{"formula": "In on P's site near the interface of Al2O3 on In-terminated InP(001)", "case": "4.7 Å into the InP from interface 2, the lower cation-terminated (001) face of InP against Al2O3, at a site bonded to 4 In", "xc": "hybrid DFT (HSE06)", "remark": "one site in one model", "net spin polarization N↑ − N↓ in charge state -2 [μ_B]": 0.00, "shortest interatomic distance from the In atom to a bonded neighbor, In, charge state -2 [Å]": 2.643, "intrinsic atomic orbital charge, In atom, q = -2 [e]": -0.41}
{"formula": "m-ZrO2", "case": "hafnium on the zirconium site next to silicon on the zirconium site, charge -1, spin 1/2, about C1 symmetry, nucleus: Zr with 7 O at 2.03 to 2.31 Å, 2.93 Å from the atom with the most spin", "xc": "hybrid DFT (HSE06)", "remark": "the isotropic part is numerically unsure by about 3 MHz; the isotropic part lacks core polarization", "isotropic component of the ⁹¹Zr hyperfine tensor [MHz]": -5.34}
{"formula": "bare alpha-quartz SiO2(0001) capped by Si–O–Si bridges", "case": "one impact of a neutral 50 eV Ar atom, incidence along the surface normal, lateral distance 1.66 Å to an O at the top and 1.59 Å to an O 0.2 Å below the top, slab temperature 0 K, at peak projectile force", "xc": "r²SCAN molecular dynamics", "remark": "one trajectory, not a mean", "F_net on the projectile [eV/Å]": 26.9, "internuclear distance between the projectile and the closest O atom [Å]": 1.64, "projectile depth d below the host's uppermost atom (d < 0 above it) [Å]": 2.87}
{"formula": "As dangling bond, one As, one Ga and one In backbond, near the Al2O3/In0.5Ga0.5As(001) interface with As-terminated In0.5Ga0.5As", "case": "1.4 Å into the In0.5Ga0.5As from interface 2, the lower As-terminated (001) face of In0.5Ga0.5As against Al2O3, total charge 0, reaction: As-H + H′2 → As-H′ + HH′", "xc": "RPBE", "remark": "one path at one site in one model; an end point may not be fully relaxed; more than one step, with one saddle converged; not checked against measurements", "transition state (TS) energy with the non-interacting neutral passivated defect and H2 gas molecule as the reference [eV]": 1.11}
{"formula": "a 2-atom Nb cluster on monolayer 1T-HfS2", "case": "lowest form found, unreacted with the surface", "xc": "rev-vdW-DF2", "remark": "the same calculation in r2SCAN+rVV10 missed its lab check; the program warned about an electronic state", "average energy per atom needed to remove all atoms of the cluster from the surface to vacuum as free atoms [eV]": 5.18}
{"formula": "wurtzite-structure ZnO (10-10) facet taken from the bare state to a surface loading of 11.9 H atoms per nm²", "case": "1.34 nm² surface cell", "xc": "HSE06//r²SCAN+rVV10", "remark": "a rebuilt layer, which a real surface needn't reach", "highest occupied state of the slab's upper half relative to the vacuum level [eV]": -6.16, "lowest unoccupied eigenvalue of the upper half of the slab, aligned to the vacuum level [eV]": -2.12}
{"formula": "2-atom iron nucleus on the clean MgO(100) surface", "case": "minimum-energy piled-up or vertical arrangement", "xc": "r²SCAN+rVV10", "remark": "the heaped form may be barely stable, or a saddle", "r_min(Fe-Fe) within the cluster [Å]": 2.16, "shortest interatomic distance to O in the surface [Å]": 1.87, "net Bader charge of the cluster [e]": -0.10, "Hirshfeld net spin population N↑ − N↓ of the cluster [μ_B]": 6.0, "adhesion energy relative to the free cluster frozen in its supported geometry (positive = bound) [eV]": 1.61}
{"formula": "antipolar orthorhombic (Pbca) Hf0.5Zr0.5O2 co-doped with 6.25 cat.% La and 6.25 cat.% Ta", "case": "polar-phase (001) in-plane lattice, ε_∥ = 0%, this phase in its lowest-energy epitaxial orientation, single quasirandom Hf14Zr14La2Ta2O64 supercell", "xc": "r²SCAN+rVV10", "effective coordination number of tantalum": 6.8, "mean Ta bond length [Å]": 2.053, "effective coordination number of oxygen": 3.3, "mean O bond length [Å]": 2.140}
{"formula": "cubic BAs", "case": "silicon on the arsenic site next to a hydrogen interstitial, charge 0, Cs symmetry, local vibrational mode: the 3rd highest of 9", "xc": "PBEsol at r²SCAN's lattice", "harmonic mode frequency ω (64-site supercell, Brillouin zone sampled at one point) [cm-1]": 779}
{"formula": "ZrO2 + 12.5 at.% Gd (cation basis), orthorhombic Pbca, antipolar, with 3.12% of O sites empty to balance the dopant charge", "case": "polar-phase (001) in-plane lattice, ε_∥ = 0%, this phase in its lowest-energy epitaxial orientation, single quasirandom Zr28Gd4O62 supercell", "xc": "HSE06 on r²SCAN+rVV10 geometries", "remark": "not checked against measurements; a more distorted form of the stress-free polar phase is lower", "energy above the polar Pca2_1 film [meV per formula unit]": -9.2}
{"formula": "amorphous indium-gallium oxide (3:1 In:Ga)", "case": "O atom (bonded to 4 In; 3.56 Å from the defect) at an O vacancy (charge +2; the missing O was bonded to 3 In and 1 Ga; nearest metals In at 2.1 Å, In at 2.2 Å, In at 2.6 Å, Ga at 2.6 Å and In at 3.6 Å)", "xc": "HSE06 on r²SCAN geometries", "remark": "such values missed their lab check; a learned potential made the glass", "¹⁷O quadrupolar coupling constant C_Q [MHz]": 2.56}
{"formula": "HCOOH* dissociation to COOH* + H* on N(CH3)2/Mo(321) with 3.6 N(CH3)2 species/nm²", "case": "surface cell area 1.11 nm²", "xc": "harmonic transition-state theory on rev-vdW-DF2", "remark": "this method missed its lab check on clean surfaces' barriers", "log10(k_f/s⁻¹) at 200 °C": 12.4, "log10(k_f/s⁻¹) at 300 °C": 12.5, "log10(k_f/s⁻¹) at 400 °C": 12.7, "log10 of the reverse reaction rate per site in s⁻¹ at unit coverages and 300 °C": 4.0}